Task: estimate the HISS result for near-interfacial arsenic vacancy in the Al2O3/In0.5Ga0.5As(110) system (7.1 Å into the In0.5Ga0.5As from interface 1, the upper (110) face of In0.5Ga0.5As against Al2O3, at a site bonded to 2 Ga + 2 In) (remark: one site in one model; the same calculation in HSE06 missed its lab check).
Answer: +1/-1 trap level above the In0.5Ga0.5As valence band edge 0.83 eV